Simulation summary

Calculations on RhBiSe (001) in P2_13, #198 (12.6 Å thick) with PBEsol yield an electron affinity (EA) of 4.48 eV.
With HISS, we obtain for a slab model of the (100) surface of BeTl2SiTe4 (around 8 Å in thickness, indices relative to the ordered structure's axes) an electron affinity (EA) of 4.79 eV.
With PBEsol, we obtain for the (0001) surface of NiGeO3 in R-3 (18.2 Å film) an electron affinity (EA) of 4.61 eV.
Calculations on Cd4ZnTe5 (100) in I-4, #82 (15.2 Å thick) with r2SCAN yield an electron affinity (EA) of 4.12 eV.
Calculations on the (110) surface of KIn2ClBr2 in I4/mmm (6.4 Å film) with HLE16 yield an electron affinity (EA) of 1.97 eV.
In the lab, TiO2 (rutile, P42/mnm) shows an electron affinity of 4 eV (single crystal, derived from Au barrier height, assuming effective mass 9 m0, Au Schottky barrier). Calculations on TiO2 (001) in Pnma, #62 (18.1 Å thick) with SCAN yield an electron affinity (EA) of 3.92 eV.
With MVS, we obtain for MgYAlGe2 (11-20) in P3m1, #156 (6.4 Å thick) an electron affinity (EA) of 4.26 eV.
Calculations on the (100) surface of SrAgTeF in P4/nmm (10.7 Å film) with PBEsol yield an electron affinity (EA) of 2.61 eV.
With HSE06, we obtain for Ra2PbTeO6 (110) in Fm-3m, #225 (6.2 Å thick) an electron affinity (EA) of 2.15 eV.
With HSE06, we obtain for Cu2O3 (010) in Fdd2, #43 (8.9 Å thick) an electron affinity (EA) of 6.42 eV.
Calculations on La2Ni2AsP (11-20) in P-6m2, #187 (4.1 Å thick) with GAM yield an electron affinity (EA) of 2.97 eV.
Calculations on a 2D sheet of Pt3PdS8 in R-3m, #166 (thickness of 2 layers) with r2SCAN+D3(BJ) yield an electron affinity (EA) of 5.34 eV.
In experiments on CdSe (wurtzite, P63mc), the electron affinity is 4.95 eV (300 K). With N12, we obtain for CdSe (001) in P4_2/mnm, #136 (6.5 Å thick) an electron affinity (EA) of 3.86 eV.
Calculations on the (001) surface of K2MoO2S2 in C2/c (8.2 Å film) with WC yield an electron affinity (EA) of 3.21 eV.
Calculations on a 2D sheet of ScBi2SbSe6 in Cm, #8 (thickness 1 layer) with r2SCAN+D3(BJ) (remark: doubtful) yield an electron affinity (EA) of 4.75 eV.
With HSE06, we obtain for CaCu2O3 (100) in Pmmn, #59 (4.1 Å thick) (remark: doubtful: this k-mesh is coarse for a metal) an electron affinity (EA) of 4.16 eV.
With vdW-DF2, we obtain for a (110) film of Cd2ZnSe3 (about 8 Å thick ({21-30} on the underlying hexagonal axes)) an electron affinity (EA) of 4.58 eV.
With HSE06, we obtain for a 2D sheet of AuAlClBr3 (remark: doubtful) an electron affinity (EA) of 3.04 eV.
Calculations on a 2D sheet of Ag2HfCl6 in P-31m, #162 (thickness of 2 layers) with LDA yield an electron affinity (EA) of 4.73 eV.
With LDA, we obtain for a 2D sheet of HfPt2S3Se3 (remark: doubtful) an electron affinity (EA) of 5.11 eV.
With PBEsol, we obtain for a slab model of the (10-10) surface of AlSiO3 (around 8 Å in thickness, indices relative to the ordered structure's axes, outermost O exchanged for Se) an electron affinity (EA) of 2.74 eV.
Calculations on a 2D sheet of PoBiBr in P3m1, #156 (thickness of 3 layers) with HISS+SOC (remark: doubtful) yield an electron affinity (EA) of 4.49 eV.
Calculations on CaYAuSn (110) in F-43m, #216 (5.2 Å thick) with HISS+SOC yield an electron affinity (EA) of 3.01 eV.
With r2SCAN+rVV10, we obtain for the (110) surface of PbO2 in C2/m (8.8 Å film) an electron affinity (EA) of 6.44 eV.
With PBEsol, we obtain for RbAuC2 (110) in P4/mmm, #123 (15.8 Å thick) an electron affinity (EA) of 2.92 eV.
With LDA, we obtain for Rb2MgHF3 (100) in Immm, #71 (6.1 Å thick) an electron affinity (EA) of 1.20 eV.
Calculations on a 2D sheet of ZnPS3 in R-3, #148 (thickness 1 layer) with rVV10 yield an electron affinity (EA) of 4.27 eV.
Calculations on the (110) surface of Al2SiS in I-42d (11.7 Å film) with HSE06 yield an electron affinity (EA) of 4.27 eV.
Calculations on NaCdPS4 (100) in I-4, #82 (12.8 Å thick) with PBEsol yield an electron affinity (EA) of 3.55 eV.
With PBEsol+U, we obtain for a (001) film of KMnO4 (about 11 Å thick, with S for the outermost O) an electron affinity (EA) of 5.27 eV.
With HSE06, we obtain for the (11-20) surface of Cd3S2Te in P3m1 (8.5 Å film) an electron affinity (EA) of 3.87 eV.
Calculations on the (001) surface of CaO2 in Immm (6.8 Å film) with optB88-vdW yield an electron affinity (EA) of 2.63 eV.